With hybrid DFT (HSE06), we obtain for Pd2OF3 (Pm) a high-frequency dielectric constant of 7.41, a RI of 2.72, a birefringence of 0.746, a R (below Eg) of 0.214 and an αe of 12.6 Å³ per formula unit.